DFT-LDA predicts that Sr₂TiSnO₆ (space group P4/mmm) has a computed band gap of 2.86 eV.